Within r²SCAN+rVV10 shifted to the HSE06 gap, HgMgSe2 (C2/m) is found to have a refractive index extrapolated to infinite wavelength of 2.70, a high-frequency dielectric constant ε_∞ of 7.30, a n(589 nm) of 3.05, a long-wavelength birefringence of 0.803, a double refraction for 589 nm light of 0.934 and an energy at which direct absorption first reaches 1 per micrometre of 2.19 eV.